DFT results

crystal	symmetry	method	result
Ni<sub>4</sub>Pd intermetallic	Immm, no. 71	r²SCAN	nickel 3d density of states at the Fermi energy per eV per nickel atom 1.25; palladium 4d density of states at the Fermi energy per eV per palladium atom 0.58
HfCuB	Cmcm	r²SCAN	hafnium 5d density of states at the Fermi energy per eV per hafnium atom 0.46; copper 3d density of states at the Fermi energy per eV per copper atom 0.065; boron 2p density of states at the Fermi energy per eV per boron atom 0.075
ScTaB3	Cmcm	r²SCAN	scandium 3d density of states at the Fermi energy per eV per scandium atom 0.52; tantalum 5d density of states at the Fermi energy per eV per tantalum atom 0.49; boron 2p density of states at the Fermi energy per eV per boron atom 0.093
Y2Al	P63/mmc	r²SCAN	yttrium 4d density of states at the Fermi energy per eV per yttrium atom 1.33; aluminum 3p density of states at the Fermi energy per eV per aluminum atom 0.30
yttrium iridium germanide YIrGe	P-62m, no. 189	r²SCAN	yttrium 4d density of states at the Fermi energy per eV per yttrium atom 0.25; iridium 5d density of states at the Fermi energy per eV per iridium atom 0.32; germanium 4s density of states at the Fermi energy per eV per germanium atom 0.011; germanium 4p density of states at the Fermi energy per eV per germanium atom 0.19
SrPdPtGa<sub>5</sub> intermetallic	Imm2, no. 44	r²SCAN	strontium 4d density of states at the Fermi energy per eV per strontium atom 0.20; palladium 4d density of states at the Fermi energy per eV per palladium atom 0.15; platinum 5d density of states at the Fermi energy per eV per platinum atom 0.19; gallium 4s density of states at the Fermi energy per eV per gallium atom 0.042; gallium 4p density of states at the Fermi energy per eV per gallium atom 0.23
La6CoIr2Pd	R3	r²SCAN	lanthanum 5d density of states at the Fermi energy per eV per lanthanum atom 0.68; lanthanum 4f density of states at the Fermi energy per eV per lanthanum atom 0.074; cobalt 3d density of states at the Fermi energy per eV per cobalt atom 0.34; iridium 5d density of states at the Fermi energy per eV per iridium atom 0.15; palladium 4d density of states at the Fermi energy per eV per palladium atom 0.096
scandium indium tin carbide Sc<sub>4</sub>InSnC<sub>2</sub>	P-6m2, no. 187	r²SCAN	scandium 3d density of states at the Fermi energy per eV per scandium atom 0.20; indium 5s density of states at the Fermi energy per eV per indium atom 0.053; indium 5p density of states at the Fermi energy per eV per indium atom 0.25; tin 5s density of states at the Fermi energy per eV per tin atom 0.029; tin 5p density of states at the Fermi energy per eV per tin atom 0.25; carbon 2p density of states at the Fermi energy per eV per carbon atom 0.012
Ho<sub>2</sub>Rh<sub>3</sub>Sn<sub>5</sub> intermetallic	Cmc2<sub>1</sub>, no. 36	r²SCAN	holmium 5d density of states at the Fermi energy per eV per holmium atom 0.46; rhodium 4d density of states at the Fermi energy per eV per rhodium atom 0.36; tin 5s density of states at the Fermi energy per eV per tin atom 0.040; tin 5p density of states at the Fermi energy per eV per tin atom 0.29
Mg<sub>2</sub>Pd<sub>2</sub>In intermetallic	Fdd2, no. 43	r²SCAN	palladium 4d density of states at the Fermi energy per eV per palladium atom 0.24; indium 5s density of states at the Fermi energy per eV per indium atom 0.072; indium 5p density of states at the Fermi energy per eV per indium atom 0.71
rhombohedral Cl6RhTl2	R-3	r2SCAN+rVV10	thallium 6s density of states at the Fermi energy per eV per thallium atom 0.31; thallium 6p density of states at the Fermi energy per eV per thallium atom 0.034; rhodium 4d density of states at the Fermi energy per eV per rhodium atom 1.85; chlorine 3p density of states at the Fermi energy per eV per chlorine atom 0.39
SrAu<sub>4</sub>In<sub>5</sub> intermetallic	C2/m, no. 12	r²SCAN	strontium 4d density of states at the Fermi energy per eV per strontium atom 0.27; gold 5d density of states at the Fermi energy per eV per gold atom 0.053; indium 5s density of states at the Fermi energy per eV per indium atom 0.053; indium 5p density of states at the Fermi energy per eV per indium atom 0.35
ThPt2	I4/mmm	r²SCAN	thorium 6d density of states at the Fermi energy per eV per thorium atom 0.33; thorium 5f density of states at the Fermi energy per eV per thorium atom 0.13; platinum 5d density of states at the Fermi energy per eV per platinum atom 0.065
FeRu<sub>2</sub>Ir<sub>6</sub> intermetallic	C2/m, no. 12	r²SCAN	iron 3d density of states at the Fermi energy per eV per iron atom 0.77; ruthenium 4d density of states at the Fermi energy per eV per ruthenium atom 1.03; iridium 5d density of states at the Fermi energy per eV per iridium atom 0.78
NdPd2O4	I41/a	r²SCAN	neodymium 5d density of states at the Fermi energy per eV per neodymium atom 0.058; palladium 4d density of states at the Fermi energy per eV per palladium atom 1.06; oxygen 2p density of states at the Fermi energy per eV per oxygen atom 0.45
scandium vanadium indium carbide Sc<sub>2</sub>VInC	P4/mmm, no. 123	r²SCAN	scandium 3d density of states at the Fermi energy per eV per scandium atom 0.32; vanadium 3d density of states at the Fermi energy per eV per vanadium atom 0.58; indium 5s density of states at the Fermi energy per eV per indium atom 0.006; indium 5p density of states at the Fermi energy per eV per indium atom 0.068; carbon 2p density of states at the Fermi energy per eV per carbon atom 0.028